Computed values

* MgLaPt$_{4}$Al$_{2}$ [R-3m]: DFT-HSE06 (remark: doubtful: it includes the strain energy of another functional's geometry) enthalpy of formation -1.16 eV atom⁻¹
* RuCo$_{2}$CuAl$_{4}$ [P4/mmm], substitutional Au on the Co site (site 1 of 2), substituted fraction x = 1/8: DFT-HSE06 substitution energy 0.24 eV
* Sc$_{2}$GeS(10-10) surface [R-3m], film 4.3 angstroms in thickness: DFT-HSE06 calculated band-gap energy 0.00 eV
* BaAgSb(100) surface [I4$_{1}$md], film 9.4 angstroms in thickness: GAM (remark: doubtful: it includes the strain energy of another functional's geometry) surface energy σ 0.56 J/m^2
* TiRh3Au5 [Imm2]: DFT-r2SCAN enthalpy of formation -0.17 eV atom⁻¹
* BeHg$_{3}$S$_{4}$ [P-43m]: DFT-HSE06 (remark: doubtful: it includes the strain energy of another functional's geometry) enthalpy of formation -0.40 eV atom⁻¹
* NbIr [P4/mmm], (101) surface, 11.4 Å film: rVV10 (remark: doubtful: the cells may differ in a second way, such as a distortion that only some of them made, so their differences needn't come from the stated change) density of states within about 0.2 eV of the Fermi energy 0.654 states/eV per atom
* Hf$_{3}$Se [I-4]: DFT-HSE06 (remark: doubtful: it includes the strain energy of another functional's geometry) enthalpy of formation -0.63 eV atom⁻¹
* Cd$_{3}$PCl$_{3}$ [Pm], substitutional As on the P site, substituted fraction x = 1/4: HSE12+SOC calculated largest gap near E$_{F}$ 2.317 eV, calculated gap between the highest occupied and lowest unoccupied levels 2.317 eV; vs experimental value: undoped Cd3PCl3 (phase not stated): optical gap 2.7 eV (UV-visible absorption)
* V$_{6}$Mo$_{2}$Mn(010) surface [C2/m], film 6.4 angstroms in thickness: DFT-HSE06 (remark: doubtful: it includes the strain energy of another functional's geometry) surface energy σ 3.02 J/m^2
* In$_{4}$NP$_{3}$, film, in (11-20) orientation,, slab thickness of about 10 Å: DFT-PBEsol lattice parameter a 6.930 Å, lattice constant b 13.14 Å, mean distance to the closest neighbouring atom 2.366 Å, out-of-plane distance between the outermost atoms 8.822 Å
* SnNbVS$_{6}$ [P3m1]: rVV10 density of states within about 0.4 eV of the Fermi energy 0.483 states/eV per atom, spin polarisation near the Fermi level 47.66 %, largest single-site spin moment (m$_{max}$) 1.130 Bohr magnetons
* LiAg$_{2}$PSe$_{4}$ [I-42m]: M06-SX median of the optical transition energies 5.887 eV
* Sc$_{3}$SbSe$_{2}$(010) surface [C2/c], film 11.7 angstroms in thickness: DFT-r2SCAN surface energy σ 0.89 J/m^2
* Ta3Sn [P4/mmm], As substituting for Sn, 1 in 8: r2SCAN+rVV10 density of states within about 0.4 eV of the Fermi energy 0.644 states/eV per atom
* HfSe2 [R-3m], sheet, 1 layer: rVV10 cleavage energy 0.35 J/m^2
* In$_{2}$Ga$_{4}$P$_{3}$As$_{3}$ [P1], substitutional Sn on the In site (next to 2 As and 2 P), substituted fraction x = 1/4: DFT-r2SCAN lattice parameter a 4.073 Å, lattice constant b 6.617 Å, c-axis lattice parameter 10.64 Å, average distance from the dopant site to its 4 nearest neighbors 2.571 Å, volume change per atom 0.865 %
* Ba$_{2}$NiSbO$_{6}$ [Fm-3m]: DFT-r2SCAN density of states within about 0.4 eV of the Fermi energy 0.190 states/eV per atom
* MgSc$_{5}$Ir$_{4}$ [P4/mmm]: HSEsol calculated band-gap energy 0.00 eV
* BaZnGe$_{3}$ [I4mm]: PET-OMat-S (machine-learned potential) cell volume per atom 23.4 A^3/atom
* ZrTiPt$_{2}$Si$_{2}$ [P-4m2], substitutional Ge on the Si site (site 2 of 2), substituted fraction x = 1/8: DFT-r2SCAN lattice parameter a 4.240 Å, c-axis lattice parameter 6.004 Å, average distance from the dopant site to its 4 nearest neighbors 2.676 Å, volume change per atom 0.390 %
* antifluorite Mg$_{2}$Ge(110) surface, film 13.5 angstroms in thickness: DFT-r2SCAN surface energy σ 0.88 J/m^2
* VAlO$_{3}$(100) surface [P2$_{1}$/m], film 14.7 angstroms in thickness: HISS (remark: not the ground state) largest single-site spin moment (m$_{max}$) 1.699 Bohr magnetons
* epsilon-Au$_{3}$In(001) surface, film 15.4 angstroms in thickness: DFT-r2SCAN electron work function 4.66 eV
* Zr$_{2}$TaAu$_{2}$ [I4/mmm]: DFT-PBEsol density of states within about 0.4 eV of the Fermi energy 0.901 states/eV per atom
* K$_{4}$BeAs$_{2}$ [R-3m], neutral Be vacancy, 49-atom supercell, elemental reference states: DFT-HSE06 (remark: doubtful: it includes the strain energy of another functional's geometry) formation energy E$_{f}$ 1.39 eV
* melilite-type Ba$_{2}$CuGe$_{2}$O$_{7}$(100) surface, film 12.7 angstroms in thickness: DFT-PBEsol CBM depth below vacuum 4.06 eV
* NiPtLi$_{12}$ [P2/m]: DFT-r2SCAN (remark: doubtful: it includes the strain energy of another functional's geometry) enthalpy of formation -0.08 eV atom⁻¹
* MgZn$_{7}$O$_{8}$ [R3m], substitutional Co on the Zn site (site 4 of 7), substituted fraction x = 1/21: DFT-r2SCAN cell spin magnetic moment 3 Bohr magnetons, largest single-site spin moment (m$_{max}$) 2.500 Bohr magnetons
* SrCaSi(110) surface [F-43m], film 12.9 angstroms in thickness: MACE-MPA-0 (machine-learned potential) surface energy σ 0.62 J/m^2
* RuRh$_{4}$ [R-3m]: DFT-HSE06 density of states within about 0.2 eV of the Fermi energy 0.872 states/eV per atom
* Ag$_{2}$In$_{2}$Se$_{3}$Te [C2], substitutional Br on the Te site, substituted fraction x = 1/4: DFT-HSE06 (remark: doubtful: it includes the strain energy of another functional's geometry) substitution energy 0.55 eV